Computed values

We ran r²SCAN+rVV10 on the reaction Ru(tmm)(CO)3 → Ru(tmm)(CO)2* + CO* (Ru(tmm)(CO)3 = tricarbonyl(trimethylenemethane)ruthenium) at a full inhibitor layer of 2,2,6,6-tetramethyl-3,5-heptanedione (enol) (bound by Hthd → C11H19O2* + ½ H2; 1.9 per nm²), less one molecule per cell, on pristine Ru(0001) (1.57 nm² cell) (remark: the inhibitors move aside, over an unknown barrier) and found that its TS Ru···C distance, shorter reacting contact is 1.89 angstrom, its longer reacting Ru-C distance at the transition state is 2.39 angstrom and its d(Ru–Ru) of the reacting atoms at the TS is 2.69 angstrom.

When the reaction Ru(dmbd)(CO)3 → Ru(dmbd)(CO)2* + CO* (Ru(dmbd)(CO)3 = tricarbonyl(2,3-dimethylbutadiene)ruthenium) at a full inhibitor layer of ethanol (bound by EtOH → C2H5O* + ½ H2; 6.7 per nm²), less one molecule per cell, on clean TiN (100) facet (1.78 nm² cell) is calculated with r²SCAN+rVV10, the reacting Ru-C distance at the transition state is 2.83 angstrom, the reacting Ru-N distance at the transition state is 4.78 angstrom and the reacting C-Ti distance at the transition state is 2.46 angstrom.